{"compound": "gaseous Si(SH)4", "method": "PBE0-D3(BJ)", "Si-S bond distance, center to ligand [Å]": 2.127, "IAO partial charge of the central Si atom [e]": 0.80, "central-atom Si charge from Bader charge analysis [e]": 2.69}
{"compound": "the transition state of the gas-phase reaction CH3CH2SH + cyclo[NHSiH2NHSiH2] → CH3CH2SSiH2NHSiH2NH2", "system": "singlet path; second reactant: a molecular model of a silazane ring of two Si; surface modeled: silicon nitride", "method": "ωB97X-D3(BJ)", "r_Si–S (forming bond) [Å]": 2.55, "MBO(Si···S) for the bond being formed": 0.56}
{"compound": "transition state (TS) of CH3CH2SH(g) + cyclo[OSiH2OSiH2](g) → CH3CH2SSiH2OSiH2OH(g)", "system": "singlet path; second reactant: a molecular model of a siloxane ring of two Si; surface modeled: silica", "method": "ωB97X-D3(BJ)", "r_Si–S (forming bond) [Å]": 2.40, "MBO(Si···S) for the bond being formed": 0.73}
{"compound": "product-side complex on the gas-phase pathway from CH3CH2SH + Si(OCH3)(OSiH3)3 to CH3OH + Si(OSiH3)3(SCH2CH3)", "system": "singlet; second reactant: a molecular model of a methoxy group; surface modeled: silica", "method": "ωB97X-D3(BJ)", "Si-S bond distance (bond that forms during the reaction) [Å]": 2.13, "bond order (Mayer) of the Si–S bond formed on going from reactants to products": 1.08}